Au [Fm-3m], Re migration by the vacancy mechanism, path: the lowest for long-range travel, on Au's site, paired with a vacancy of Au | DFT (PBEsol) (remark: this method missed its lab check) | activation energy for migration under hydrostatic strain, volume change -1.5% 1.809 eV | activation energy for migration under hydrostatic strain, volume change +1.5% 1.660 eV | activation energy for migration in the most favorable orientation, (111) biaxial strain of +2% 1.712 eV | diffusion barrier for the most favourable orientation under uniaxial [100] loading, strain -1% 1.708 eV | diffusion barrier for the most favourable orientation under uniaxial [100] loading, strain +1% 1.663 eV